Calculated properties

Compound, Space group, Functional, Remark, Density of states within about 0.2 eV of the Fermi level [states/eV per atom], Spin polarisation near the Fermi level [%], Largest spin moment on one atom [μB]
CoPt2, Immm, HSE06, "doubtful: the run may have ended in a false, metastable or unconverged electronic or spin state", 0.502, -35.64, 2.445